Simulation summary

Q: What does PBEsol give for N on the O site (N_O) (site 1 of 4) in Ruddlesden–Popper Ti₃Sr₄O₁₀ (x_N = 5%)?
A: The unit-cell parameter a is 3.903 Å, the c lattice constant is 27.98 Å, the average distance from the dopant site to its 2 nearest neighbors is 1.949 Å and the lattice volume change on a per-atom basis is 0.614 %.